Simulation summary

crystal & symmetry & case & method & quadrupole coupling eQVzz/h of ⁶⁹Ga [MHz] & net spin on the atom (in its Voronoi cell) [electrons] \\
\hline
β-Ga2O3 & C2/m & vacancy of Ga next to a vacancy of O, charge 0, spin 1/2, on the Ga site with 4 O at a mean 1.84 Å and the O site with 3 Ga at a mean 1.91 Å, about Cs symmetry, nucleus: Ga with 6 O at 1.96 to 2.03 Å, part of the defect, 3.67 Å from the atom with the most spin & DD-PBE0 on HSE06 geometries & 18.8 & 0.000 \\